First-principles data

## fluorinated MgO(111), with 13.1 bridging F per nm², after adsorbing 8.7 HF per nm², 0.92 nm² cell
rev-vdW-DF2//r2SCAN+rVV10 results
remark: a rebuilt layer, which a real surface needn't reach
change in vacuum level on surface modification, aligned to the potential in the slab interior: -1.35 eV

## WO3(001) (monoclinic, initially bare) after O → S substitution at 3.7 nm⁻², 1.08 nm² slab cell
HSE06//r2SCAN+rVV10 results
change in vacuum level on surface modification, aligned to the potential in the slab interior: -0.88 eV

## diamond(111), with one H on each top C atom, after replacing 13.7 H per nm² by F, 0.88 nm² cell
RPBE//r2SCAN+rVV10 results
remark: r2SCAN+rVV10 missed its lab check on level shifts
change in vacuum level on surface modification, aligned to the potential in the slab interior: 3.55 eV

## β-Si3N4(10-10) surface with NH2 and NH densities of 4.5 and 4.5 per nm², after 0.8 HF per nm² were adsorbed, 1.32 nm² slab cell
RPBE//r2SCAN+rVV10 results
change in vacuum level on surface modification, aligned to the potential in the slab interior: -0.11 eV

## Cl-exchanged Ge(110):H (one H per top Ge atom) with 2.2 H per nm² converted to Cl, 1.36 nm² slab cell
rev-vdW-DF2//r2SCAN+rVV10 results
remark: r2SCAN+rVV10 missed its lab check on level shifts
change in vacuum level on surface modification, aligned to the potential in the slab interior: 0.65 eV

## initially bare tetragonal SrTiO3(001), SrO-ended, after replacing 14.9 O per nm² by S, 1.21 nm² slab cell
rev-vdW-DF2//r2SCAN+rVV10 results
remark: a rebuilt layer, which a real surface needn't reach; the slab may be too thin
change in vacuum level on surface modification, aligned to the potential in the slab interior: 2.46 eV

## AlN(0001) with 75% of the surface Al atoms terminated by OH and 25% by H2O, after adsorption of 8.0 HF/nm², 1.00 nm² slab cell
RPBE//r2SCAN+rVV10 results
remark: a rebuilt layer, which a real surface needn't reach; the polar slab has an unscreened field; the starting surface has a lower form
change in vacuum level on surface modification, aligned to the potential in the slab interior: 0.24 eV

## initially bare α-quartz SiO2(0001), closed by siloxane bridges, after replacing 1.4 O per nm² by S, 1.44 nm² cell
rev-vdW-DF2//r2SCAN+rVV10 results
change in vacuum level on surface modification, aligned to the potential in the slab interior: -0.05 eV

## GaN(10-10) with one OH on each top Ga and one H on each top N, after adsorption of 2.0 HCl per nm², 0.99 nm² slab cell
HSE06//r2SCAN+rVV10 results
change in vacuum level on surface modification, aligned to the potential in the slab interior: 0.40 eV

## 4H-SiC(000-1) surface with every top C atom bearing one H, once 12.2 H/nm² have been adsorbed, 0.98 nm² slab cell
RPBE//r2SCAN+rVV10 results
remark: a rebuilt layer, which a real surface needn't reach; on the hexagonally stacked one of this polytype's two terraces; r2SCAN+rVV10 missed its lab check on level shifts
change in vacuum level on surface modification, aligned to the potential in the slab interior: 0.71 eV

## Si0.5Ge0.5(100)-p(2×2) buckled dimers + 0.8 O/nm² (adsorbed on the bare surface), 1.23 nm² slab cell
RPBE//r2SCAN+rVV10 results
remark: a rebuilt layer, which a real surface needn't reach; one random arrangement of the alloy; r2SCAN+rVV10 missed its lab check on level shifts
change in vacuum level on surface modification, aligned to the potential in the slab interior: 0.01 eV

## N adsorbed on clean Si(100)-p(2×2) with tilted dimers, 10.2 atoms/nm², 1.18 nm² slab cell
r2SCAN+rVV10 results
remark: a rebuilt layer, which a real surface needn't reach; this method missed its lab check on level shifts
change in vacuum level on surface modification, aligned to the potential in the slab interior: 0.11 eV

## initially bare rutile SnO2(110), after adsorbing 3.1 H per nm², 1.29 nm² cell
rev-vdW-DF2//r2SCAN+rVV10 results
remark: a rebuilt layer, which a real surface needn't reach; electrons probably enter the slab's conduction band, so it's sensitive to the cell and method; sensitive to the slab's thickness
change in vacuum level on surface modification, aligned to the potential in the slab interior: -1.75 eV